First-principles data

crystal & space group & case & method & result \\
\hline
C4H10N2O2 & Pnma & (100) in-plane biaxial strain of +1.6% & revPBE0 & calculated bandgap energy 6.94 eV \\
Ca4Sn2S3O5 & Pm & +1% biaxial strain in (001), no Poisson relaxation & PBE0-1/3 & calculated smallest direct gap 3.148 eV \\
HfMoVS6 & P312 & - & rev-vdW-DF2 & total magnetic moment per atom 0.05 Bohr magnetons per atom \\
Sc2MnCuSi4 & Amm2 & (001) in-plane biaxial strain of -1.2% & BEEF-vdW & electronic DOS in a window of about ±0.2 eV centered on the Fermi energy 0.547 states/eV per atom; strain energy 4.335 meV per atom; mean biaxial stress (tension positive) -3.848 GPa \\
Mg3Sn4GeO8 & Pm & pressurized to 1.5 GPa & rev-vdW-DF2 & cell length a 6.215 Å; length of lattice vector b 3.371 Å; unit cell dimension c 11.96 Å; mass density 4.965 g/cm3; mean NN distance 2.034 Å; minimum distance from Mg to its nearest neighbors 1.930 Å \\
C10H8N2S2 & P2_1/c & pressurized to 4.5 GPa & HSE06+D3 & calculated smallest direct gap 3.480 eV \\
BaAl4 & I4/mmm & (001) in-plane biaxial strain of +0.75% & PBEsol & lowest optical-branch frequency at the BZ center (negative for an imaginary mode) 73.91 cm-1 \\
Ca2Au10AlGa & P-4m2 & - & MVS & electronic DOS in a window of about ±0.4 eV centered on the Fermi energy 0.333 states/eV per atom \\
MnP-type VS & - & ε = +1.6% along [100], all other strain components zero & PBEsol+DMFT & highest long-lived on-site d-electron moment in the paramagnetic (PM) phase 0.486 Bohr magnetons; instantaneous d-shell moment (maximum over sites) 1.908 Bohr magnetons; QP mass enhancement 1.561 \\
Ce2Pd4CuGa3 & P-4m2 & - & PBEsol+SOC & electronic DOS in a window of about ±0.2 eV centered on the Fermi energy 1.686 states/eV per atom; largest local magnetic moment (spin contribution) 0.504 Bohr magnetons; max. abs. orbital moment on a single atom 0.461 Bohr magnetons \\
TaW7 & I4/mmm & - & r2SCAN & average volume per atom 16.1 Å^3/atom \\
LiCoC2O6 & R-3 & - & HSE06 & calculated smallest direct gap 4.388 eV; modulus of rigidity (Hill average) 60.46 GPa; Hill-averaged Young's modulus 148.3 GPa; C11 285.9 GPa; C12 44.42 GPa; C13 26.20 GPa \\
Zn4InPbSi2As8 & Amm2 & -1% uniaxial strain parallel to [010] & GAM & average volume per atom 25.3 Å^3/atom \\
scheelite-type YVO4 & I4_1/a & (100) in-plane biaxial strain of +1.2% & PET-OMat-S (machine-learned potential) & strain energy 2.137 meV per atom; mean biaxial stress (tension positive) 2.321 GPa \\
TiTa & Pmmn & - & HSE06 & calculated bandgap energy 0.00 eV \\
Co2Al3 & I4/mmm & at 4.5 GPa & PBEsol & average volume per atom 11.8 Å^3/atom \\